DFT results

PtRhCaSi2 (#119) by r²SCAN => N(EF) with SOC 0.44 per eV per atom, cohesive energy with SOC 5.36 eV per atom
USiAsO (#59) by r²SCAN => N(EF) with SOC 0.33 per eV per atom
WRu3 (Imm2) by r²SCAN => N(EF) with SOC 0.77 per eV per atom, cohesive energy with SOC 6.48 eV per atom
ordered AuIn0.5Ga0.5 (#11) by r²SCAN => N(EF) with SOC 0.28 per eV per atom
IrRhSr6Ba2 (#225) by r²SCAN => N(EF) with SOC 0.48 per eV per atom
Zn2Hf3Y2 (#160) by r²SCAN => N(EF) with SOC 0.54 per eV per atom, cohesive energy with SOC 4.30 eV per atom
SnCdLi2 (#216) by r²SCAN => N(EF) with SOC 0.05 per eV per atom
AuNi3P8 (#148) by r²SCAN => N(EF) with SOC 0.30 per eV per atom
VW2Mo2 (R-3m) by r²SCAN => N(EF) with SOC 0.44 per eV per atom
Al3Ir4Fe (#123) by r²SCAN => N(EF) with SOC 0.30 per eV per atom, cohesive energy with SOC 5.92 eV per atom
SnGa5Sr3Ba2 (#187) by r²SCAN => N(EF) with SOC 0.20 per eV per atom
Bi2Pd3Se2 (#199) by r²SCAN => N(EF) with SOC 0.28 per eV per atom
Au5CuMg6 (#65) by r²SCAN => N(EF) with SOC 0.27 per eV per atom
BiRb2TeO6 (#166) by r²SCAN => N(EF) with SOC 0.16 per eV per atom
TmMn6Sn6 (P6/mmm) by r²SCAN (remark: 4f levels left out) => N(EF) with SOC 0.52 per eV per atom
PtRhRuTa (#47) by r²SCAN => N(EF) with SOC 0.43 per eV per atom, cohesive energy with SOC 6.62 eV per atom
Pt2PdCoLa6 (#146) by r²SCAN => N(EF) with SOC 0.74 per eV per atom
Sn3InPt2Ba2 (#8) by r²SCAN => N(EF) with SOC 0.38 per eV per atom
SnAgTe2 (#166) by r²SCAN+rVV10 => N(EF) with SOC 0.23 per eV per atom
Au4Ag2Cu3 (#12) by r²SCAN => N(EF) with SOC 0.27 per eV per atom
Sn3PtSr2 (#8) by r²SCAN => N(EF) with SOC 0.30 per eV per atom
Sn2Ag4La3 (#12) by r²SCAN => N(EF) with SOC 0.28 per eV per atom
PdPt4S8 (R-3m) by r²SCAN => N(EF) with SOC 0.13 per eV per atom
Pt3Ti (#194) by r²SCAN => N(EF) with SOC 0.21 per eV per atom, cohesive energy with SOC 5.91 eV per atom